Simulation summary

Calculations on rubidium (Rb) (space group No. 229) with rev-vdW-DF2 (remark: from a calculation that gave no moduli) yield an elastic stiffness coefficient c11 of 3.4 GPa, an elastic stiffness coefficient c12 of 2.9 GPa, an elastic stiffness coefficient c13 of 2.9 GPa, an elastic stiffness coefficient c33 of 3.4 GPa, an elastic stiffness coefficient c44 of 2.1 GPa and an elastic stiffness coefficient c66 of 2.1 GPa. As measured, Rb (Im-3m) has a C11 of 2.96 GPa (single crystal, 298 K), a C12 of 2.44 GPa (bcc) and a C44 of 1.71 GPa (cubic, single crystal, 170 K).